Calculated properties

| formula | system | method | remark | result |
|---|---|---|---|---|
| amorphous Al2O3 between TiN(001) electrodes with 5.2 more O per nm² | N vacancy (in the electrode's outer plane; nearest its centre are O at 0.1 Å, Ti at 2.1 Å and Ti at 2.2 Å) in a stack | PBEsol on r2SCAN geometries | atoms' shifts narrowly missed their lab check; one small model of the interface; the stack has a lower, rebuilt form; includes a wider rearrangement of the stack; atoms move off their sites | defect-induced O 1s BE shift in the initial-state approximation (one atom, 0.1 Å from the defect center) 1.16 eV; defect-induced Ti 2p BE shift in the initial-state approximation (one atom, 2.1 Å from the defect center) 0.09 eV; initial-state Ti 2p binding-energy shift caused by the defect (one atom 2.2 Å from the defect's centre, the 4th highest in value of 4 sorts there) 0.01 eV; initial-state Ti 2p core-electron binding energy shift (ΔCEBE) induced by the defect on one atom lying 2.2 Å from its centre, the 3rd of 4 classes at that radius from highest to lowest value 0.09 eV; initial-state Ti 2p BE shift due to the defect for the atom with the 2nd highest of 4 distinct values 2.2 Å from its center 0.17 eV; initial-state Ti 2p core-electron binding energy shift (ΔCEBE) induced by the defect on one atom lying 2.2 Å from its centre, the highest in value of 4 classes at that radius 0.41 eV |
| a-HfO₂ between two TaN(001) contacts (4.8 extra O/nm²) | O vacancy (3.8 Å into the amorphous HfO2 from the electrode's outer plane; nearest its centre are O at 1.8 Å, O at 1.9 Å and O at 2.0 Å) in a stack | PBEsol on r2SCAN geometries | atoms' shifts narrowly missed their lab check; one small model of the interface; the stack has a lower, rebuilt form | defect-induced ΔE_B(O 1s) (initial state, averaged over 3 atoms 3.7 Å from the defect center, higher of 2 distinct values there) 0.00 eV; defect-induced Hf 4f BE shift in the initial-state approximation (one atom, 3.7 Å from the defect center) 0.23 eV |
| amorphous InGa₃Zn₂O₈ capped with amorphous Al₂O₃ | interstitial H (charge +1; 0.7 Å into the amorphous InGa3Zn2O8 from the interface; nearest its centre are H at 0.0 Å, O at 1.0 Å and O at 2.0 Å) in a stack | PBEsol on HSE06 geometries | atoms' shifts narrowly missed their lab check; one small model of the interface; includes a wider rearrangement of the stack | defect-induced O 1s BE shift in the initial-state approximation (one atom, 2.8 Å from the defect center) 0.29 eV; defect-induced O 1s BE shift in the initial-state approximation (one atom, 2.9 Å from the defect center) 0.46 eV; initial-state ΔBE(O 1s) due to the defect (single atom, lower ΔBE of 2 site types 3.0 Å from defect center) 0.15 eV; change in O 1s binding energy on introducing the defect (initial-state model, single atom, higher in value of 2 kinds of site 3.0 Å from the defect centre) 1.56 eV; defect-induced Zn 2p BE shift in the initial-state approximation (one atom, 3.0 Å from the defect center) 0.49 eV; defect-induced Al 2p BE shift in the initial-state approximation (one atom, 3.2 Å from the defect center) 0.30 eV |
| SiO₂/Si(110) (model 2) | Si dangling bond (backed by three Si, a centre of the Pb family) (charge -1; 1.8 Å into the Si from the interface; nearest its centre are Si at 0.0 Å, Si at 2.3 Å and Si at 2.3 Å) in a stack | PBEsol on HSE06 geometries | atoms' shifts narrowly missed their lab check; one small model of the interface | defect-induced O 1s BE shift in the initial-state approximation (one atom, 3.6 Å from the defect center) -0.35 eV; average initial-state Si 2p BE shift due to the defect for 2 atoms 3.6 Å from its center -0.40 eV; average initial-state Si 2p BE shift due to the defect for 2 atoms 3.7 Å from its center -0.35 eV; defect-induced Si 2p BE shift in the initial-state approximation (one atom, 3.8 Å from the defect center) -0.31 eV; defect-induced O 1s BE shift in the initial-state approximation (one atom, 3.8 Å from the defect center) -0.36 eV; average initial-state Si 2p BE shift due to the defect for 2 atoms 3.9 Å from its center -0.36 eV |
| amorphous SiO₂ capped with amorphous Al₂O₃ | interstitial H (charge +1; 1.9 Å into the amorphous SiO2 from the interface; nearest its centre are H at 0.0 Å, O at 1.0 Å and O at 2.2 Å) in a stack | PBEsol on HSE06 geometries | atoms' shifts narrowly missed their lab check; one small model of the interface | defect-induced O 1s BE shift in the initial-state approximation (one atom, 1.0 Å from the defect center) 3.50 eV; defect-induced O 1s BE shift in the initial-state approximation (one atom, 2.2 Å from the defect center) 1.05 eV; defect-induced Si 2p BE shift in the initial-state approximation (one atom, 2.4 Å from the defect center) 1.26 eV; defect-induced Al 2p BE shift in the initial-state approximation (one atom, 2.5 Å from the defect center) 1.45 eV; defect-induced O 1s BE shift in the initial-state approximation (one atom, 2.8 Å from the defect center) 0.98 eV; initial-state ΔBE(O 1s) due to the defect (single atom, lower ΔBE of 2 site types 3.0 Å from defect center) 0.68 eV |
| amorphous SiO2 on amorphous InGaZnO4 (model 2) | N on O's site with added H (charge 0; 0.6 Å into the amorphous InGaZnO4 from the interface; nearest its centre are H at 0.5 Å, N at 0.5 Å and Zn at 2.1 Å) in a stack | PBEsol on HSE06 geometries | atoms' shifts narrowly missed their lab check; one small model of the interface | change in O 1s binding energy on introducing the defect (initial-state model, single atom, higher in value of 2 kinds of site 3.7 Å from the defect centre) 0.05 eV; defect-induced O 1s BE shift in the initial-state approximation (one atom, 3.8 Å from the defect center) 0.02 eV; defect-induced Si 2p BE shift in the initial-state approximation (one atom, 3.9 Å from the defect center) 0.08 eV |
| amorphous InGaZnO₄ capped with amorphous Al₂O₃ | O vacancy with added N (charge +2; spin moment 1 μB; 2.5 Å into the amorphous Al2O3 from the interface; nearest its centre are N at 0.0 Å, O at 1.3 Å and Al at 1.9 Å) in a stack | PBEsol on HSE06 geometries | atoms' shifts narrowly missed their lab check; one small model of the interface; includes a wider rearrangement of the stack; atoms move off their sites | defect-induced O 1s BE shift in the initial-state approximation (one atom, 2.8 Å from the defect center) 0.44 eV; defect-induced In 3d BE shift in the initial-state approximation (one atom, 2.9 Å from the defect center) 0.72 eV; defect-induced O 1s BE shift in the initial-state approximation (one atom, 3.0 Å from the defect center) 0.55 eV; initial-state ΔBE(O 1s) due to the defect (single atom, lower ΔBE of 2 site types 3.2 Å from defect center) 0.70 eV; change in O 1s binding energy on introducing the defect (initial-state model, single atom, higher in value of 2 kinds of site 3.2 Å from the defect centre) 1.18 eV; defect-induced O 1s BE shift in the initial-state approximation (one atom, 3.3 Å from the defect center) 0.41 eV |
| m-phase HfO₂(010) film between TiN(001) contacts | interstitial O (2.1 Å into the monoclinic HfO2(010) from the electrode's outer plane; nearest its centre are O at 0.0 Å, Hf at 2.1 Å and Hf at 2.2 Å) in a stack | PBEsol on r2SCAN geometries | atoms' shifts narrowly missed their lab check; one small model of the interface; the stack has a lower, rebuilt form; includes a wider rearrangement of the stack; atoms move off their sites | change in O 1s binding energy on introducing the defect (initial-state model, single atom, higher in value of 2 kinds of site 2.8 Å from the defect centre) 0.77 eV; defect-induced N 1s BE shift in the initial-state approximation (one atom, 2.8 Å from the defect center) -0.05 eV; defect-induced O 1s BE shift in the initial-state approximation (one atom, 2.9 Å from the defect center) 0.08 eV; defect-induced N 1s BE shift in the initial-state approximation (one atom, 2.9 Å from the defect center) 0.02 eV; defect-induced N 1s BE shift in the initial-state approximation (one atom, 3.0 Å from the defect center) 0.38 eV; defect-induced O 1s BE shift in the initial-state approximation (one atom, 3.0 Å from the defect center) -0.49 eV |
| amorphous InGaZn₄O₇ capped with amorphous Al₂O₃ | C on O's site with added H (charge +3; 1.8 Å into the amorphous InGaZn4O7 from the interface; nearest its centre are C at 0.6 Å, H at 0.6 Å and O at 1.5 Å) in a stack | PBEsol on HSE06 geometries | atoms' shifts narrowly missed their lab check; one small model of the interface; includes a wider rearrangement of the stack; a lower structure may be missing | defect-induced O 1s BE shift in the initial-state approximation (one atom, 3.1 Å from the defect center) 1.09 eV; defect-induced Zn 2p BE shift in the initial-state approximation (one atom, 3.2 Å from the defect center) 1.15 eV; defect-induced O 1s BE shift in the initial-state approximation (one atom, 3.2 Å from the defect center) 0.30 eV; initial-state ΔBE(O 1s) due to the defect (single atom, lower ΔBE of 2 site types 3.4 Å from defect center) 0.26 eV; change in O 1s binding energy on introducing the defect (initial-state model, single atom, higher in value of 2 kinds of site 3.4 Å from the defect centre) 0.75 eV; initial-state O 1s core-electron binding energy shift (ΔCEBE) induced by the defect on one atom lying 3.5 Å from its centre, the 3rd of 3 classes at that radius from highest to lowest value 0.25 eV |
| Si₄O₅N₂ film on the Si(001) substrate | N vacancy (charge -1; 3.0 Å into the amorphous Si4O5N2 from the interface; nearest its centre are O at 0.2 Å, Si at 1.7 Å and Si at 1.8 Å) in a stack | PBEsol on HSE06 geometries | atoms' shifts narrowly missed their lab check; one small model of the interface; atoms move off their sites | defect-induced O 1s BE shift in the initial-state approximation (one atom, 0.2 Å from the defect center) -0.18 eV; defect-induced Si 2p BE shift in the initial-state approximation (one atom, 1.7 Å from the defect center) -0.36 eV; defect-induced Si 2p BE shift in the initial-state approximation (one atom, 1.8 Å from the defect center) -0.17 eV; initial-state ΔBE(O 1s) due to the defect (single atom, lower ΔBE of 2 site types 2.6 Å from defect center) -0.28 eV; change in O 1s binding energy on introducing the defect (initial-state model, single atom, higher in value of 2 kinds of site 2.6 Å from the defect centre) -0.19 eV; defect-induced N 1s BE shift in the initial-state approximation (one atom, 2.6 Å from the defect center) -0.07 eV |
| layer of (001)-oriented m-HfO₂ with an amorphous SiO₂ underlayer | O vacancy (charge 0; 1.8 Å into the monoclinic HfO2 from the interface; nearest its centre are Hf at 1.9 Å, Hf at 2.1 Å and Hf at 2.2 Å) in a stack | PBEsol on HSE06 geometries | atoms' shifts narrowly missed their lab check; one small model of the interface | defect-induced ΔE_B(O 1s) (initial state, averaged over 2 atoms 2.8 Å from the defect center, higher of 2 distinct values there) 0.11 eV; average initial-state O 1s BE shift due to the defect for 4 atoms 3.0 Å from its center 0.03 eV; defect-induced O 1s BE shift in the initial-state approximation (one atom, 3.5 Å from the defect center) -0.02 eV; defect-induced Hf 4f BE shift in the initial-state approximation (one atom, 3.5 Å from the defect center) 0.04 eV; average initial-state O 1s BE shift due to the defect for 2 atoms 3.6 Å from its center 0.01 eV; defect-induced O 1s BE shift in the initial-state approximation (one atom, 3.7 Å from the defect center) -0.03 eV |
| SiO₂/Si₀.₇₅Ge₀.₂₅(001) strained to Si | O vacancy (charge 0; 2.7 Å into the amorphous SiO2 from the interface; nearest its centre are Si at 1.2 Å, Si at 1.5 Å and O at 2.1 Å) in a stack | PBEsol on HSE06 geometries | atoms' shifts narrowly missed their lab check; one small model of the interface; the alloy is an ordered stand-in | initial-state ΔBE(O 1s) due to the defect (single atom, lower ΔBE of 2 site types 3.8 Å from defect center) -0.05 eV; change in O 1s binding energy on introducing the defect (initial-state model, single atom, higher in value of 2 kinds of site 3.8 Å from the defect centre) 0.04 eV; average initial-state Si 2p BE shift due to the defect for 3 atoms 3.9 Å from its center 0.02 eV |
| SiO2 on the polar faces of 4H-SiC (model 4) | C dangling bond (backed by three C, a C on a Si site of the top layer) with added F (charge 0; 0.2 Å into the 4H-SiC from the interface at the Si face (0001) of 4H-SiC; nearest its centre are C at 0.7 Å, F at 0.7 Å and C at 1.9 Å) in a stack | PBEsol on HSE06 geometries | atoms' shifts narrowly missed their lab check; one small model of the interface | defect-induced O 1s BE shift in the initial-state approximation (one atom, 3.6 Å from the defect center) -0.10 eV; defect-induced C 1s BE shift in the initial-state approximation (one atom, 3.7 Å from the defect center) 0.04 eV |
| orthorhombic Hf0.5Zr0.5O2 between TiN(111) electrodes with 5.6 more O per nm² | interstitial H (2.2 Å into the orthorhombic Hf0.5Zr0.5O2 from the electrode's outer plane that the polarization points away from; nearest its centre are H at 0.0 Å, Zr at 1.9 Å and Zr at 2.1 Å) in a stack | PBEsol on r2SCAN geometries | atoms' shifts narrowly missed their lab check; one small model of the interface; the oxide has a head-to-head domain wall | defect-induced O 1s BE shift in the initial-state approximation (one atom, 2.3 Å from the defect center) -0.21 eV; defect-induced O 1s BE shift in the initial-state approximation (one atom, 2.4 Å from the defect center) -0.03 eV; defect-induced O 1s BE shift in the initial-state approximation (one atom, 2.6 Å from the defect center) -0.15 eV; defect-induced Hf 4f BE shift in the initial-state approximation (one atom, 3.3 Å from the defect center) -0.14 eV; average initial-state O 1s BE shift due to the defect for 2 atoms 3.4 Å from its center -0.04 eV; initial-state ΔBE(Zr 3d) due to the defect (single atom, lower ΔBE of 2 site types 3.5 Å from defect center) -0.11 eV |